Simulation summary

r2SCAN with spin–orbit coupling gives Sc₂Pt₃Si₂ (space group Pbam) (remark: The undoped crystal's own electrons and holes change the coefficient by 10 μV/K or more up to 10²¹ per cm³ at 300 K, up to 10²¹ at 600 K and up to 10²¹ at 900 K, and the second set's often at heavier doping and lower temperature too. Those values hang on the overlap, and on giving electrons and holes the same relaxation time. HSE06 gives these bands no gap) a σ/τ (undoped, 300 K) of 68 ×10¹⁸ per Ω m s, a σ/τ (undoped, 600 K) of 69 ×10¹⁸ per Ω m s and a σ/τ (undoped, 900 K) of 70 ×10¹⁸ per Ω m s.
DFT-r2SCAN gives NaEr(SO₄)₂ (space group P2₁/m) a one-dimensional rms displacement of Na atoms at 298 K of 0.143 Å, a one-dimensional rms displacement of Er atoms at 298 K of 0.083 Å, a one-dimensional rms displacement of S atoms at 298 K of 0.085 Å and a one-dimensional rms displacement of O atoms at 298 K of 0.113 Å.